Simulation summary

moly disulfide, nanosheet, bilayer, one layer rotated by 180°, S at the hollow site / PBE+D3(BJ) / electron affinity 4.2 eV
Ga2Al2Se3S3 (P1, triclinic), (2,2) superlattice / DFT (PBE) (remark: doubtful) / hole mass (harmonic mean over directions) 0.862 m_e
PtPdTe4 (P2/m, monoclinic) / PET-MAD-S 1.6 (machine-learned potential) / shear modulus (Hill average) 22.75 GPa / Young's modulus (Hill average) 57.13 GPa / highest zone-centre vibration of the computed cell 179.0 cm⁻¹
CsRbAu2Te2 (P2/m), 2 + 2 superlattice / PET-OMat-S (machine-learned potential) (remark: doubtful: it relaxed to a cell whose proportions differ from the given one's by over 8%) / volume 42 Å³/atom
Hf4CN3 (C2/m, monoclinic) / r2SCAN meta-GGA / energy of formation -1.8 eV/atom
Nb2Mo3W3 (R-3m, rhombohedral), (1,1) superlattice / PET-OMat-S (machine-learned potential) / elastic constant C44 114.5 GPa / Poisson's ratio (Hill average) 0.323 / longitudinal speed of sound in a polycrystal 5.439 km/s / transverse speed of sound in a polycrystal 2.782 km/s / elastic Debye temperature 364.7 K
PdFeCoNi (Pmmm, orthorhombic) / DFT (PBEsol) / calculated band gap 0.0 eV
diantimony triselenide, nanosheet, 180°-twisted bilayer, Se-on-Se stacking / PBE0@PBE / calculated smallest direct gap 1.343 eV
Mg3Sb2As2P2 (Cmm2, orthorhombic), (1,1) superlattice / PET-OMAD-S (machine-learned potential) / energy of formation -0.1 eV/atom
Ag4TiSe4 (I-42m, tetragonal) / DFT (PBEsol) / volume 24 Å³/atom
GaAlAsP (P-4m2, tetragonal), (4,4) superlattice / GFN1-xTB (tight binding) / volume 22 Å³/atom
RbYF4 (R-3m, rhombohedral) / SevenNet-l3i5+D3(BJ) (machine-learned potential) / volume 17 Å³/atom
Cd2Hg2S2TeSe (Pm), 2 + 2 superlattice / DFT (PBE) / energy of formation -0.4 eV/atom
niobium(IV) sulfide, nanosheet, untwisted bilayer, S facing a hollow of the other layer / PBE+D3(BJ) / work function 6.1 eV
AgAu (P4/mmm, tetragonal), (3,3) superlattice / DFT (PBEsol) / density 15.09 g/cm³ / mean distance to the nearest neighbour 2.863 Å / lattice constant a 2.883 Å / lattice constant c 12.11 Å / mean distance from Au to its 12 nearest neighbours 2.881 Å / mean distance from Ag to its 12 nearest neighbours 2.866 Å
BaSrTiSnO6 (P4/mmm, tetragonal), (2,2) superlattice / SevenNet-l3i5 (machine-learned potential) / energy of formation -2.6 eV/atom